Computed values

We ran r2SCAN on Sc3IrCu2Al3 (#189) and found that its mean Bader basin volume (Sc) is 11.6 Å³, its mean Bader basin volume (Ir) is 36.0 Å³, its mean Bader basin volume (Cu) is 25.5 Å³ and its mean Bader basin volume (Al) is 10.3 Å³.

We ran r2SCAN on CaRh2Al2 (#129) and found that its mean Bader basin volume (Ca) is 13.4 Å³, its mean Bader basin volume (Rh) is 29.9 Å³ and its mean Bader basin volume (Al) is 8.3 Å³.

We ran r2SCAN+rVV10 on C6H6CuN2O4 (#15) and found that its mean Bader basin volume (Cu) is 9.2 Å³, its mean Bader basin volume (C) is 8.5 Å³, its mean Bader basin volume (O) is 15.2 Å³, its mean Bader basin volume (N) is 12.9 Å³ and its mean Bader basin volume (H) is 5.0 Å³.

When Ba5Rh3 (P63/mcm) is calculated with r2SCAN, the mean Bader basin volume (Ba) is 29.8 Å³ and the mean Bader basin volume (Rh) is 36.0 Å³.

We ran r2SCAN+rVV10 on K2AgIrBr6 (#148) and found that its mean Bader basin volume (K) is 21.9 Å³, its mean Bader basin volume (Ag) is 19.4 Å³, its mean Bader basin volume (Ir) is 16.7 Å³ and its mean Bader basin volume (Br) is 33.3 Å³.

When K2PbHgF8 (P2/m) is calculated with r2SCAN, the mean Bader basin volume (K) is 18.9 Å³, the mean Bader basin volume (Pb) is 13.0 Å³, the mean Bader basin volume (Hg) is 21.9 Å³ and the mean Bader basin volume (F) is 15.9 Å³.

When TlMgMnTe3 (#11) is calculated with r2SCAN+rVV10, the mean Bader basin volume (Tl) is 30.8 Å³, the mean Bader basin volume (Mg) is 7.3 Å³, the mean Bader basin volume (Mn) is 14.6 Å³ and the mean Bader basin volume (Te) is 43.6 Å³.

When WC-type MoN (P-6m2) is calculated with r2SCAN, the mean Bader basin volume (Mo) is 11.1 Å³ and the mean Bader basin volume (N) is 9.1 Å³.

We ran r2SCAN on Ra2YBiO6 (#225) and found that its mean Bader basin volume (Ra) is 26.3 Å³, its mean Bader basin volume (Y) is 11.9 Å³, its mean Bader basin volume (Bi) is 12.1 Å³ and its mean Bader basin volume (O) is 14.5 Å³.

When La3Ti4O12 (#38) is calculated with r2SCAN+U, the mean Bader basin volume (La) is 17.3 Å³, the mean Bader basin volume (Ti) is 6.9 Å³ and the mean Bader basin volume (O) is 12.9 Å³.

We ran r2SCAN on FeRu6Ga5 (Cmmm) and found that its mean Bader basin volume (Fe) is 10.1 Å³, its mean Bader basin volume (Ru) is 16.1 Å³ and its mean Bader basin volume (Ga) is 10.8 Å³.

We ran r2SCAN on Ti2Rh5Au (#55) and found that its mean Bader basin volume (Ti) is 9.0 Å³, its mean Bader basin volume (Rh) is 15.7 Å³ and its mean Bader basin volume (Au) is 18.1 Å³.

When Fr2LiNbS4 (#2) is calculated with r2SCAN+rVV10, the mean Bader basin volume (Fr) is 42.8 Å³, the mean Bader basin volume (Li) is 3.8 Å³, the mean Bader basin volume (Nb) is 14.4 Å³ and the mean Bader basin volume (S) is 37.0 Å³.

When Ba3Sr3Zn4 (#38) is calculated with r2SCAN, the mean Bader basin volume (Ba) is 36.5 Å³, the mean Bader basin volume (Sr) is 30.8 Å³ and the mean Bader basin volume (Zn) is 42.2 Å³.

We ran r2SCAN on SrLa5Sn3 (#193) and found that its mean Bader basin volume (Sr) is 22.3 Å³, its mean Bader basin volume (La) is 28.1 Å³ and its mean Bader basin volume (Sn) is 44.5 Å³.

When Pr5As2O10Cl (C2/m) is calculated with r2SCAN, the mean Bader basin volume (Pr) is 17.8 Å³, the mean Bader basin volume (As) is 15.0 Å³, the mean Bader basin volume (O) is 14.7 Å³ and the mean Bader basin volume (Cl) is 29.5 Å³.